Simulation summary

## Mg6ZnAl (P-6m2), Ge-for-Al substitution (Ge_Al), 1 out of 6
r²SCAN results
unit cell dimension a: 6.144 Å
lattice constant c: 4.911 Å
average of the 12 shortest interatomic distances from the doping site: 3.040 Å
change in average atomic volume: -0.311 %

## MgLa2Al7 (P-4m2), Pb-for-Al substitution (Pb_Al) (site 2 of 5), 1 out of 28
optB86b-vdW results
remark: doubtful: it includes the strain energy of another functional's geometry
ΔE_sub: 1.1 eV

## LaMnSi (P4/nmm)
GGA-PBEsol results
calculated energy gap: 0.0 eV

## Ti3Rh4Au (R-3m), neutral antisite Au on the Rh sublattice (Au_Rh) (11-fold site), supercell of 32 atoms
r²SCAN results
mean outward displacement of first-shell atoms from the defect site: 0.040 Å
maximum change in position of a host atom: 0.090 Å

## TaSe4 (P4/mcc)
MACE-MPA-0 (machine-learned potential) results
cell volume per atom: 23 Å3/atom

## BeGeN2 (Pna21), (100) facet, film 12.9 angstroms in thickness
r²SCAN results
remark: doubtful: the cell isn't fully relaxed
EA: 4.0 eV

## TiNbMnRu (F-43m)
PET-OMat-S (machine-learned potential) results
lowest q = 0 optical phonon frequency ν_opt (minus sign if imaginary): 212.2 cm^-1

## PdCuZnAl (P4mm), (110) surface, 8.6 Å film
LDA results
remark: doubtful: it includes the strain energy of another functional's geometry
surface energy: 1.7 J m-2